First-principles data

Crystal; Space group; Case; Theory; Remark; Result
copper; Fm-3m; freestanding [100]-oriented nanowire, 0.92 nm in diameter,, 21 atoms per repeat, 300 K, current along the wire; PBEsol on rescaled r2SCAN geometries; not checked against measurements; "G_ball 10.4 G₀; area-specific ballistic conductance G_bal/A 1.21 ×10¹⁵ S/m²; ballistic conductance per area normalized to the bulk value 1.08; σ/σ_bulk in the constant relaxation time approximation with τ = τ_bulk 0.891"
a-InZnO (In:Zn = 1:2); -; "O atom (bonded to 1 In and 3 Zn; 3.81 Å from the defect) at interstitial H (charge +1; as a hydroxyl; nearest metals Zn at 2.5 Å, Zn at 2.6 Å, In at 2.6 Å, In at 2.6 Å and Zn at 2.8 Å)"; DFT-r2SCAN; "not checked against measurements; a learned potential made the glass; without the cell's charged background, about 0.2 eV higher per unit of positive charge; with the core hole its sign may differ"; "O 1s binding energy shift in the initial-state approximation, relative to the O mean in the pristine film 0.07 eV; initial-state contribution to the O 1s binding energy shift, referenced to the same atom with no defect present 0.11 eV"
NbRh intermetallic; P4/mmm; r2SCAN structure; DFT-HSE06; the lattice has imaginary phonons at 295 K in one or more functionals; "ballistic conductance per unit area across the (001) plane 1.16 ×10¹⁵ S/m²; ballistic conductance per unit area across the (100) plane 1.17 ×10¹⁵ S/m²; ballistic conductance per unit area across the (110) plane 1.26 ×10¹⁵ S/m²; ballistic conductance per unit area across the (101) plane 1.30 ×10¹⁵ S/m²; ballistic conductance per unit area across the (111) plane 1.32 ×10¹⁵ S/m²"
β-gallium oxide; -; N_i, net spin 1 μB at charge 0 and 0 μB at charge -1, in a metastable form at charge 0; DD-r2SCAN + one-dimensional multiphonon theory with HSE06 coupling; "the carrier changes its orbital on the way; such values missed their lab check badly, and real capture can be far faster"; direct multiphonon electron capture cross-section at 300 K, charge state 0 1.1e-16 cm²
amorphous In-Ga-Zn oxide (In:Ga:Zn = 2:1:2); -; "In atom (bonded to 7 O; 3.54 Å from the defect) at interstitial H (charge -1; as H on metal; nearest metals Ga at 1.7 Å, In at 1.9 Å, In at 3.0 Å, Ga at 3.0 Å and In at 3.2 Å)"; HSE06 on r2SCAN geometries; "such values missed their lab check, which had only other elements; a learned potential made the glass; usually not the lowest form at this charge"; nuclear quadrupole interaction constant C_Q(¹¹⁵In) -147 MHz
amorphous HfO2 with a surface OH density of 6.7 nm⁻²; -; "band of the O-H stretch of OH bonded to two Hf (the 2nd highest in wavenumber of 3 such; 2 modes per cell), 1.2 nm² cell"; r2SCAN+rVV10; "not checked against measurements; one small patch, and a learned potential made the glass"; infrared intensity per cell for polarization perpendicular to the surface 63 km/mol
interstitial O at the (211) twin boundary in θ-CuAl2; -; 1.36 solute atoms per nm²; LAK + Landauer transport; "the same calculation in r2SCAN missed its lab check on pure metals' clean boundaries; may include another fault beside the boundary; may not be converged"; "additional specific resistance due to the solute 0.049 fΩ m²; area-specific resistance 0.997 fΩ m²; ⟨R⟩, average electron reflection probability 48.2 %; areal Landauer conductance 0.4833 ×10¹⁵ S/m²"
H-terminated Si(100)-(2×1) (one H per dimer atom); -; "Hf atom (in C13H17HfO; bonded to O and 10 C, and to Si of the surface) of the adsorbed product of the step Si-H* + Hf(MeCp)2Me(OMe) → Si-Hf(MeCp)2(OMe)* + CH4, coverage 0.85 per nm²"; PBEsol ΔSCF on r2SCAN+rVV10 geometries; "not checked against measurements; the product may have lower forms; less sure for a transition metal in a compound"; core-level Hf 4f7/2 binding-energy shift (relative to Hf bonded to O and 11 C in gaseous Hf(MeCp)2Me(OMe)) -0.37 eV
dinickel boride; I4/mcm; (101) top surface, current along [11-1], single crystal with fully diffuse surfaces; r2SCAN + a Boltzmann size-effect model; "not checked against measurements; its bulk resistivity comes from a calculation that missed its lab check"; "ρ_film (5 nm, 295 K) 17.3 micro-ohm cm; ρ_film (10 nm, 295 K) 13.0 micro-ohm cm; ρ_film (20 nm, 295 K) 10.7 micro-ohm cm"
bare Mo(110); -; "reaction [C4H9S]* + Mo(CO)6 → [C4H9S]Mo(CO)5* + CO at a full inhibitor layer of butanethiol (bound by BuSH → C4H9S* + ½ H2; 5.9 per nm²), 1.54 nm² cell"; r2SCAN+rVV10; "not checked against measurements; a structure isn't fully relaxed; from a constrained structure, not a true saddle"; "saddle-point energy relative to the isolated reactants 4.50 eV; activation energy E_a referenced to the adsorbed state 4.90 eV"
RuCl on the Al-terminated (100) surface of RuAl precovered with 5.6 C/nm²; -; 1.07 nm² cell; rev-vdW-DF2; "this method missed its lab check on clean surfaces; the surface itself rearranges; the layer rearranges into a higher form than its reference, and a lower one may exist"; "formation energy E_f with respect to solid ruthenium and gaseous HCl and H2 -1.33 eV; change in adsorption energy relative to the clean surface (positive = weaker binding) -0.87 eV"
(101) face of alpha-cristobalite SiO2 with 2.4 O-bound trimethylsilyl groups and 2.4 OH groups per square nanometre; -; "C atom (in a molecule with no bond to the surface; bonded to H and 2 C) of intact adsorbed acetylacetone (enol), coverage 0.61 per nm²"; PBEsol ΔSCF on r2SCAN+rVV10 geometries; "its lab check passed, but had no case like this; one of several forms of this termination; at best metastable, as a reacted form is lower"; C 1s XPS peak position on a binding-energy scale zeroed at the adsorbate-free surface's vacuum level and calibrated with one measured line 289.86 eV